Computed values

When orthorhombic CaPdSn₂ (No. 63) (relaxed using the r2SCAN functional, a the shortest axis and b the longest) is calculated with PBEsol + Boltzmann transport with a constant mean free path (remark: the same calculation in r2SCAN missed its lab check), the apparent carrier concentration from the magnitude of the mean Hall coefficient at 295 K is 3.68 ×10²² cm⁻³ and the Hall mobility per nm of mean free path at 295 K is 0.999 cm²/Vs.